First-principles data

Task: estimate the transition-state theory with Eckart tunneling on PBE0-D3(BJ)//ωB97X-D3(BJ) result for the metathesis reaction ZnCl₂ + Si₂H₆ → ZnHCl + SiH₃SiH₂Cl in the gas phase (remark: not checked against measurements).
Answer: log10(k∞/cm³ molecule⁻¹ s⁻¹) at 100 °C -25.0, log10(k∞/cm³ molecule⁻¹ s⁻¹) at 200 °C -22.5, log10(k∞/cm³ molecule⁻¹ s⁻¹) at 300 °C -20.9 and log10(k∞/cm³ molecule⁻¹ s⁻¹) at 400 °C -19.7

Task: estimate the transition-state theory with Eckart tunneling on PW6B95-D3(BJ)//ωB97X-D3(BJ) result for the gas-phase reaction MoOCl4 + HOSiH2OSiH2OH → MoO(OSiH2OSiH2OH)Cl3 + HCl (second reactant: a molecular model of a pair of neighbouring silanols; surface modeled: silica) (remark: not checked against measurements; a proton relay through the neighboring OH wasn't searched, and can be far lower).
Answer: log10(k∞/cm³ molecule⁻¹ s⁻¹) at 100 °C -16.6, log10(k∞/cm³ molecule⁻¹ s⁻¹) at 200 °C -16.5, log10(k∞/cm³ molecule⁻¹ s⁻¹) at 300 °C -16.4 and log10(k∞/cm³ molecule⁻¹ s⁻¹) at 400 °C -16.3

Task: estimate the transition-state theory with Eckart tunneling on r²SCAN-D4//ωB97X-D3(BJ) result for the gas-phase insertion MoOCl3 + SiH2 → MoO(SiH2Cl)Cl2 (remark: the same calculation in ωB97M-V missed its lab check on rates; in ωB97M-V at 300 °C it's limited by collisions, so only an upper bound; overstated, as the saddle lies below the reactants; may be far slower at low pressure).
Answer: log10(k∞/cm³ molecule⁻¹ s⁻¹) at 100 °C -9.4, log10(k∞/cm³ molecule⁻¹ s⁻¹) at 200 °C -9.3, log10(k∞/cm³ molecule⁻¹ s⁻¹) at 300 °C -9.3 and log10(k∞/cm³ molecule⁻¹ s⁻¹) at 400 °C -9.2

Task: estimate the transition-state theory with Eckart tunneling on r²SCAN-D4//ωB97X-D3(BJ) result for the bimolecular gas-phase abstraction step CH₃ + HfCl₄ → CH₃Cl + HfCl₃ (remark: not checked against measurements; strong spin-orbit coupling is left out).
Answer: log10(k∞/cm³ molecule⁻¹ s⁻¹) at 100 °C -31.3, log10(k∞/cm³ molecule⁻¹ s⁻¹) at 200 °C -26.5, log10(k∞/cm³ molecule⁻¹ s⁻¹) at 300 °C -23.5 and log10(k∞/cm³ molecule⁻¹ s⁻¹) at 400 °C -21.4

Q: What does transition-state theory with Eckart tunneling on ωB97M-V//ωB97X-D3(BJ) give for the gas-phase protolysis Ru(EtCp)2 + HCl → Ru(EtCp)Cl + EtCpH (EtCpH: 1-ethylcyclopentadiene) (remark: this method missed its lab check on rates)?
A: The log10(k∞/cm³ molecule⁻¹ s⁻¹) at 100 °C is -33.0, the log10(k∞/cm³ molecule⁻¹ s⁻¹) at 200 °C is -28.6, the log10(k∞/cm³ molecule⁻¹ s⁻¹) at 300 °C is -25.9 and the log10(k∞/cm³ molecule⁻¹ s⁻¹) at 400 °C is -24.0.

Q: What does transition-state theory with Eckart tunneling on PBE0-D3(BJ)//ωB97X-D3(BJ) give for the bimolecular oxidative-addition reaction between MoBr₄(g) and H₂(g) producing MoH₂Br₄(g) (remark: the same calculation in ωB97M-V missed its lab check on rates; part of the path wasn't followed, so the barrier may be higher; needs a change of spin, so may be far slower; may be far slower at low pressure; a path in another spin may be far faster)?
A: The common logarithm of the limiting high-pressure second-order rate constant in cm³/(molecule·s) at 100 °C via the singlet pathway is -35.9, the common logarithm of the limiting high-pressure second-order rate constant in cm³/(molecule·s) at 200 °C via the singlet pathway is -30.8, the common logarithm of the limiting high-pressure second-order rate constant in cm³/(molecule·s) at 300 °C via the singlet pathway is -27.5 and the common logarithm of the limiting high-pressure second-order rate constant in cm³/(molecule·s) at 400 °C via the singlet pathway is -25.1.

Task: estimate the transition-state theory with Eckart tunneling on PBE0-D3(BJ)//ωB97X-D3(BJ) result for the homogeneous gas reaction MoO₂F₂ + Si₂H₆ → MoO(SiH₃O)(SiH₃)F₂ (addition route) (remark: not checked against measurements; may be far slower at low pressure).
Answer: log10(k∞/cm³ molecule⁻¹ s⁻¹) at 100 °C -29.9, log10(k∞/cm³ molecule⁻¹ s⁻¹) at 200 °C -26.7, log10(k∞/cm³ molecule⁻¹ s⁻¹) at 300 °C -24.6 and log10(k∞/cm³ molecule⁻¹ s⁻¹) at 400 °C -23.1

Task: estimate the transition-state theory with Eckart tunneling on r²SCAN-D4//ωB97X-D3(BJ) result for the gas-phase ligand exchange via proton transfer TiCl₄ + CH₃CH(CH₃)OH → Ti(CH₃CH(CH₃)O)Cl₃ + HCl (remark: the same calculation in ωB97M-V missed its lab check on rates).
Answer: log10(k∞/cm³ molecule⁻¹ s⁻¹) at 100 °C -15.1, log10(k∞/cm³ molecule⁻¹ s⁻¹) at 200 °C -15.1, log10(k∞/cm³ molecule⁻¹ s⁻¹) at 300 °C -15.0 and log10(k∞/cm³ molecule⁻¹ s⁻¹) at 400 °C -14.9

Q: What does transition-state theory with Eckart tunneling on ωB97M-V//ωB97X-D3(BJ) give for the gas-phase ligand exchange Ir(MeCp)(chd) + AlCl3 → Ir(chd)Cl + Al(MeCp)Cl2 (chd: 1,3-cyclohexadiene) (remark: not checked against measurements; in ωB97M-V at 300 °C it's limited by the products' separation, so only an upper bound)?
A: The log10(k∞/cm³ molecule⁻¹ s⁻¹) at 100 °C is -30.1, the log10(k∞/cm³ molecule⁻¹ s⁻¹) at 200 °C is -25.4, the log10(k∞/cm³ molecule⁻¹ s⁻¹) at 300 °C is -22.4 and the log10(k∞/cm³ molecule⁻¹ s⁻¹) at 400 °C is -20.2.